{"formula": "In2SiTe", "sg": "I-42d", "xc": "r²SCAN", "formation energy [eV per atom]": -0.2}
{"formula": "WAs2Te2", "sg": "P3m1, trigonal", "xc": "r2SCAN+rVV10", "formation energy [eV per atom]": 0.0}
{"formula": "Sc4CN3", "sg": "Pm-3m, cubic", "xc": "r²SCAN", "formation energy [eV per atom]": -1.7}
{"formula": "Sr3Ta2O8", "sg": "C2/c", "xc": "r²SCAN", "formation energy [eV per atom]": -3.2}
{"formula": "YAlSi", "sg": "P-6m2, hexagonal", "xc": "r²SCAN", "formation energy [eV per atom]": -0.7}
{"formula": "Ta2O3Cl3", "sg": "Amm2, orthorhombic", "xc": "HSEsol", "formation energy [eV per atom]": -2.3}
{"formula": "LaAcAl2O6", "sg": "P4/mmm, tetragonal", "xc": "HSE06", "formation energy [eV per atom]": -3.4}
{"formula": "LiHfPtTl", "sg": "F-43m", "xc": "r2SCAN+rVV10", "formation energy [eV per atom]": -0.6}
{"formula": "Ir2SiS3", "sg": "P21", "xc": "HSE06", "formation energy [eV per atom]": -0.7}
{"formula": "CaHf5TiTaCo7Sb7As", "sg": "R3m, rhombohedral", "xc": "GGA-PBEsol", "formation energy [eV per atom]": -0.7}
{"formula": "CdGeTe2", "sg": "Pnma", "xc": "r2SCAN+rVV10", "formation energy [eV per atom]": -0.2}
{"formula": "YIn2O2", "sg": "R-3m, rhombohedral", "xc": "r²SCAN", "formation energy [eV per atom]": -2.1}
{"formula": "CdZnTeSe", "sg": "R3m, rhombohedral", "xc": "r2SCAN+rVV10", "formation energy [eV per atom]": -0.6}
{"formula": "BaThIr2Si6", "sg": "P4mm, tetragonal", "xc": "r²SCAN", "formation energy [eV per atom]": -0.7}
{"formula": "NaAlSbAs3", "sg": "Pnma, orthorhombic", "xc": "r2SCAN+rVV10", "formation energy [eV per atom]": -0.4}
{"formula": "ZnGa4ON4", "sg": "P63mc, hexagonal", "xc": "r²SCAN", "formation energy [eV per atom]": -0.8}